Computed values

Formula & Space group & Functional & Result \\
\hline
Na$_3$Ni(CO$_3$)(PO$_4$) & P2$_1$/m & r2SCAN+U & avg. Bader vol. (Na) 8.3 Å³; avg. Bader vol. (Ni) 9.4 Å³; avg. Bader vol. (C) 3.5 Å³; avg. Bader vol. (P) 2.8 Å³; avg. Bader vol. (O) 15.3 Å³ \\
Si(SO$_4$)$_2$ & C2/m & r2SCAN+rVV10 & avg. Bader vol. (Si) 2.6 Å³; avg. Bader vol. (S) 3.7 Å³; avg. Bader vol. (O) 14.9 Å³ \\